Simulation summary

## ordered Ta0.8125Nb0.1875 (Amm2), V_Ta (q = 0) center (site 5 of 7), supercell of 32 atoms, under niobium-rich conditions
DFT (PBEsol) results
defect formation energy: 3.0 eV

## Ca2PdIn (P4/mmm)
DFT (r2SCAN) results
electronic density of states near the Fermi level (within about 0.4 eV): 0.495 states/eV per atom

## Zr5In3 (Fmmm), (110) face, d_slab = 12.7 Å
hybrid DFT (HSE06) results
computed E_gap: 0.0 eV

## SrPtZn (P-6m2)
DFT (PBEsol) results
remark: without LO-TO splitting
ω_max(Γ): 202 cm-1